{"formula": "CuK4RbO2S", "sg": "P4/mmm", "xc": "DFT (r2SCAN)", "remark": "without LO-TO splitting", "highest Γ-point phonon frequency [cm^-1]": 642}
{"formula": "dhcp Pd", "xc": "DFT (r2SCAN)", "average electron speed at the Fermi level [10⁵ m/s]": 2.396, "ħω_p (directional average) [eV]": 5.829, "ω_p (basal plane) [eV]": 6.346, "orientation-averaged ρλ product [10⁻¹⁶ Ω m²]": 4.851, "ρ_0λ within the basal plane [10⁻¹⁶ Ω m²]": 4.181, "ρλ along the c-axis [10⁻¹⁶ Ω m²]": 7.136, "measured": "Pd (Fm-3m): plasma energy 5.67 eV (from infrared Drude fit, optical), plasma energy 6.5 eV (crystalline, Drude fit)"}
{"formula": "MgHg2PbTe2S2", "sg": "C2", "xc": "PET-MAD-S 1.6 (machine-learned potential)", "incompressibility [GPa]": 34}
{"formula": "elpasolite AlLiNa2H6", "xc": "r2SCAN+D3(BJ)-ATM", "relative permittivity ε_r (electronic contribution, averaged over directions)": 3.332, "static refractive index n(0) averaged over directions": 1.825, "Δn (n_e − n_o)": 0.000}
{"formula": "InGa7Sb8", "sg": "R3m", "xc": "DFT (LDA)", "theoretical VBM–CBM gap [eV]": 0.0}
{"formula": "Ga2Mg2Se5", "sg": "P-3m1", "xc": "rev-vdW-DF2", "remark": "without LO-TO splitting", "highest Γ-point phonon frequency [cm^-1]": 320}
{"formula": "L12 Rh3V", "xc": "DFT-PBEsol", "density of states within about 0.4 eV of the Fermi energy [states/eV per atom]": 0.732, "maximum zone-centre vibrational frequency of the computational cell [cm^-1]": 291.6}
{"formula": "ZnSrBaGe", "sg": "R3m", "xc": "DFT (LDA)", "cell volume per atom [Å3/atom]": 32}
{"formula": "Ag3LiO2", "sg": "Amm2", "xc": "DFT-PBEsol", "theoretical VBM–CBM gap [eV]": 0.0}
{"formula": "Be4Te3Se", "sg": "Amm2", "xc": "RS-DDH", "theoretical VBM–CBM gap [eV]": 2.8}
{"formula": "zinc blende CdTe", "sg": "F-43m", "case": "+0.5% [111] uniaxial strain", "xc": "Stillinger-Weber (force field)", "strain-induced change in total energy [meV per atom]": 0.158, "uniaxial stress (tension positive) [GPa]": 0.298}
{"formula": "L12 CoNi3", "sg": "Pm-3m", "xc": "HSE12", "cell volume per atom [Å3/atom]": 11}
{"formula": "Mg4CsPAs2", "sg": "P4/mmm", "xc": "DD-PBE0", "theoretical direct gap E_g,dir [eV]": 2.196}
{"formula": "ScAgGeO4", "sg": "I-4", "xc": "hybrid DFT (HSE06)", "formation enthalpy [eV/atom]": -2.0}
{"formula": "NbB2", "sg": "P6_3/mmc", "xc": "rSCAN", "density of states within about 0.4 eV of the Fermi energy [states/eV per atom]": 0.120}
{"formula": "PbGa2Br6", "sg": "R3", "case": "-4.5% equibiaxial strain in (0001), other strain components zero", "xc": "SevenNet-0+D3(BJ) (machine-learned potential)", "lowest Γ-point phonon frequency excluding acoustic modes (imaginary reported as negative) [cm^-1]": 23.48}
{"formula": "Cs2AgRhCl6", "sg": "P-3m1", "case": "+2% biaxial strain in the (10-10) plane", "xc": "DFT-PBEsol", "strain-induced change in total energy [meV per atom]": 1.565, "mean in-plane normal stress in the tension-positive convention [GPa]": 0.427}
{"formula": "In3Pd2", "sg": "P-3m1", "case": "+2% [11-20] uniaxial strain", "xc": "PET-OMat-S (machine-learned potential)", "lowest Γ-point phonon frequency excluding acoustic modes (imaginary reported as negative) [cm^-1]": 74.88}
{"formula": "Zn5Mg2O7", "sg": "R3m", "xc": "DFT (r2SCAN)", "unit-cell edge length a [angstrom]": 3.224, "length of lattice vector c [angstrom]": 55.07, "ρ [g/cm³]": 4.899, "mean nearest-neighbour distance [angstrom]": 1.969}
{"formula": "anti-K2NiF4-type Bi2Ba4O", "xc": "hybrid DFT (HSE06)", "theoretical VBM–CBM gap [eV]": 1.1}
{"formula": "AlIn2Y2N5", "sg": "R-3m", "case": "sheared by +4.5% between the [0001] and [11-20] axes", "xc": "DFT (r2SCAN)", "static k value": 40}
{"formula": "InNi9Sb2", "sg": "P-3m1", "xc": "PET-OMat-S (machine-learned potential)", "incompressibility [GPa]": 166}
{"formula": "Al2SbAs", "sg": "P4/mmm", "xc": "DFT (LDA)", "remark": "doubtful: the cell and its end members may not have kept one structure", "energy of mixing ΔE_mix (reference states: AlAs and AlSb, both in space group Fm-3m) [meV per atom]": 67.52}
{"formula": "NiO2", "sg": "P6_3mc", "xc": "rVV10", "remark": "doubtful: it relaxed to a cell whose proportions differ from the given one's by over 8%", "lowest Γ-point phonon frequency excluding acoustic modes (imaginary reported as negative) [cm^-1]": 36.41}